Compound	Space group	Theory	Result
GdTiO3Cl	C2/m	hybrid DFT (HSE06)	calculated least direct gap 4.96 eV
CsPdRhF6	Imma	r2SCAN shifted to the HSE06 gap	refractive index at long wavelengths 1.73; electronic permittivity 3.00; refractive index at 589 nm 1.79; birefringence at long wavelengths 0.010; birefringence at 589 nm 0.020; Abbe number 14